First-principles data

Calculations on Ti3ZrO8 (space group #121) with r²SCAN yield a density ρ of 4.891 g/cm3, a nearest-neighbor distance averaged over all atoms of 1.894 Å, an a of 4.850 Å, a unit cell dimension c of 10.47 Å and an average distance from Ti to its 4 nearest neighbors of 1.889 Å.
With r²SCAN, we obtain for CSnPb2 (space group #31) a density ρ of 8.088 g/cm3, a nearest-neighbor distance averaged over all atoms of 2.234 Å, an a of 3.679 Å, a unit cell dimension b of 7.213 Å, a unit cell dimension c of 8.436 Å and an average distance between each Pb atom and its closest neighbour of 2.317 Å.
With r²SCAN, we obtain for CuAgZnGeSe4 (space group #5) a density ρ of 5.572 g/cm3, a nearest-neighbor distance averaged over all atoms of 2.439 Å, an average distance from Ag to its 4 nearest neighbors of 2.602 Å and an average distance from Cu to its 4 nearest neighbors of 2.401 Å.
With r²SCAN, we obtain for Ti2Ge (space group P-62m) a density ρ of 5.726 g/cm3, a nearest-neighbor distance averaged over all atoms of 2.613 Å, an a of 6.935 Å, a unit cell dimension c of 3.517 Å and an average distance from Ti to its 11 nearest neighbors of 2.864 Å.
With r²SCAN, we obtain for Zr3NiLiCuAl3 (space group #190) a density ρ of 5.392 g/cm3, a nearest-neighbor distance averaged over all atoms of 2.568 Å, an a of 6.537 Å, a unit cell dimension c of 8.052 Å, an average distance from Cu to its 9 nearest neighbors of 2.727 Å and an average distance from Li to its 9 nearest neighbors of 2.742 Å.
With r²SCAN, we obtain for Ca9Te2SeC9 (space group #189) a density ρ of 3.157 g/cm3, a nearest-neighbor distance averaged over all atoms of 2.142 Å, an a of 7.180 Å, a unit cell dimension c of 9.461 Å, an average distance from Se to its 6 nearest neighbors of 2.994 Å and an average distance from Te to its 6 nearest neighbors of 3.103 Å.
Calculations on Hf2TiSiGe (space group #8) with r²SCAN yield a density ρ of 9.453 g/cm3, a nearest-neighbor distance averaged over all atoms of 2.562 Å, an a of 10.92 Å, a unit cell dimension b of 3.785 Å, a unit cell dimension c of 9.758 Å and a conventional-cell β of 118.3 °.
With PBEsol, we obtain for MgHg3STe3 (space group Pm) a density ρ of 6.815 g/cm3, a nearest-neighbor distance averaged over all atoms of 2.661 Å, an a of 7.705 Å, a unit cell dimension b of 4.495 Å, a unit cell dimension c of 7.737 Å and a conventional-cell β of 108.9 °.
With PBEsol, we obtain for Ag2Au2Sn (space group #8) a density ρ of 13.50 g/cm3, a nearest-neighbor distance averaged over all atoms of 2.865 Å, an average distance from Ag to its 12 nearest neighbors of 2.936 Å and an average distance from Au to its 12 nearest neighbors of 2.937 Å.
Calculations on La2Pt2Si3Ge (space group Amm2) with r²SCAN yield a density ρ of 8.553 g/cm3, a nearest-neighbor distance averaged over all atoms of 2.647 Å, an a of 4.307 Å, a unit cell dimension b of 4.360 Å, a unit cell dimension c of 17.06 Å and an average distance from Ge to its 3 nearest neighbors of 2.512 Å.
With r²SCAN, we obtain for Zr2Ti2Fe2As3 (space group #38) a density ρ of 7.399 g/cm3, a nearest-neighbor distance averaged over all atoms of 2.523 Å, an a of 3.787 Å, a unit cell dimension b of 10.95 Å, a unit cell dimension c of 6.654 Å and an average distance from Ti to its 11 nearest neighbors of 2.819 Å.
With HSE06, we obtain for La4Cs4Se3STe4 (space group #160) a density ρ of 4.928 g/cm3, a nearest-neighbor distance averaged over all atoms of 3.229 Å, an a of 9.175 Å, a unit cell dimension c of 25.88 Å, an average distance from Se to its 3 nearest neighbors of 3.059 Å and an average distance from S to its 3 nearest neighbors of 2.941 Å.
With r²SCAN, we obtain for MgInGa4O8 (space group #216) a density ρ of 5.777 g/cm3, a nearest-neighbor distance averaged over all atoms of 2.029 Å, an a of 8.562 Å, an average distance from Ga to its 4 nearest neighbors of 2.022 Å and an average distance from In to its 4 nearest neighbors of 2.106 Å.
Calculations on Hf2TiWNi2Si6 (space group #8) with r²SCAN yield a density ρ of 8.194 g/cm3, a nearest-neighbor distance averaged over all atoms of 2.490 Å, an a of 7.372 Å, a unit cell dimension b of 7.247 Å, a unit cell dimension c of 6.885 Å and a conventional-cell β of 105.5 °.
Calculations on Ta2TiFe3As3 (space group Amm2) with PBEsol yield a density ρ of 11.03 g/cm3, a nearest-neighbor distance averaged over all atoms of 2.424 Å, an a of 3.696 Å, a unit cell dimension b of 10.66 Å, a unit cell dimension c of 6.133 Å and an average distance from Ti to its 15 nearest neighbors of 2.858 Å.
With r²SCAN, we obtain for V6Ni3Pt (space group #38) a density ρ of 8.993 g/cm3, a nearest-neighbor distance averaged over all atoms of 2.543 Å, an a of 3.599 Å, a unit cell dimension b of 3.592 Å, a unit cell dimension c of 19.33 Å and an average distance from Ni to its 12 nearest neighbors of 2.580 Å.